Compound, Symmetry, System, Method, Remark, "Shortest Al-O distance (among the unstrained crystal's neighbours, at the highest stress) [Å]", "Longest Al-O distance (among the unstrained crystal's neighbours, at the highest stress) [Å]"
aluminium oxide, R-3c, "corundum phase, [10-10] compression, transverse and shear stresses relaxed", r2SCAN, past the first instability in r2SCAN, 1.77, 2.04